Simulation summary

[rev-vdW-DF2] Y3AgGa2 in P4/mmm, on the lattice of Sc3AgGa2: density of states within about 0.2 eV of the Fermi level = 0.676 states/eV per atom
[r2SCAN+D4] Al₂AsIn₂N₂P in Pmm2, -1% biaxial strain in the (100) plane: density of states within about 0.2 eV of the Fermi level = 0.160 states/eV per atom
[r2SCAN] FeB-type SiTi in Pnma, +1% biaxial strain in the (001) plane, other dimensions held: density of states within about 0.2 eV of the Fermi level = 0.280 states/eV per atom, energy relative to the unstrained cell = 3.331 meV/atom, mean in-plane stress, positive in tension = 3.559 GPa
[PBEsol] Sc2AuZnSi2 in P-6m2: density of states within about 0.2 eV of the Fermi level = 0.555 states/eV per atom
[r2SCAN+D3(BJ)] Pd3SeS5 in P3m1 (remark: doubtful): density of states within about 0.2 eV of the Fermi level = 0.327 states/eV per atom
[LDA] PtRh in P4/nmm: density of states within about 0.2 eV of the Fermi level = 1.598 states/eV per atom, mean Fermi velocity = 3.548 10⁵ m/s
[optB86b-vdW] BaIrO₆Si in P312, +2% uniaxial strain along [11-20], other dimensions held: density of states within about 0.2 eV of the Fermi level = 0.643 states/eV per atom, spin polarisation near the Fermi level = 27.29 %, largest spin moment on one atom = 0.774 μB
[HSE06] L12 Rh₃Ti, +3% uniaxial strain along [111], other dimensions held: density of states within about 0.2 eV of the Fermi level = 0.617 states/eV per atom, mean Fermi velocity = 5.446 10⁵ m/s, energy relative to the unstrained cell = 18.24 meV/atom, uniaxial stress, positive in tension = 13.62 GPa
[r2SCAN] Mo₃Nb₃RhRu in Pmm2: density of states within about 0.2 eV of the Fermi level = 0.985 states/eV per atom
[r2SCAN] BaNi₂Si in R-3m: density of states within about 0.2 eV of the Fermi level = 0.687 states/eV per atom, mean Fermi velocity = 4.292 10⁵ m/s, Drude plasma energy (mean over directions) = 5.075 eV, Drude plasma energy (in the basal plane) = 6.066 eV, Drude plasma energy (along c) = 1.921 eV, resistivity times mean free path, ρλ (mean over directions) = 11.12 10⁻¹⁶ Ω m²
[PBEsol] GaRe₅ in Cmmm, +3% biaxial strain in the (100) plane, other dimensions held: density of states within about 0.2 eV of the Fermi level = 1.069 states/eV per atom, energy relative to the unstrained cell = 52.08 meV/atom, mean in-plane stress, positive in tension = 17.53 GPa
[WC] In₈Mg in I4/mmm (remark: doubtful): density of states within about 0.2 eV of the Fermi level = 0.398 states/eV per atom
[PBEsol] CoIr₂Ni in C2/m: density of states within about 0.2 eV of the Fermi level = 1.364 states/eV per atom, mean Fermi velocity = 3.278 10⁵ m/s, spin polarisation near the Fermi level = -12.65 %, shear modulus (Hill average) = 168.1 GPa, Young's modulus (Hill average) = 424.1 GPa, largest spin moment on one atom = 1.519 μB
[optB88-vdW] PPt₅Sc in P4/mmm: density of states within about 0.2 eV of the Fermi level = 0.245 states/eV per atom
[rSCAN] AgAs₃Au₄Ba₂ in P-4m2: density of states within about 0.2 eV of the Fermi level = 0.295 states/eV per atom
[HSE06] CrHf₂N in P6₃/mmc (remark: not the ground state): density of states within about 0.2 eV of the Fermi level = 0.437 states/eV per atom, spin polarisation near the Fermi level = -18.30 %, largest spin moment on one atom = 4.161 μB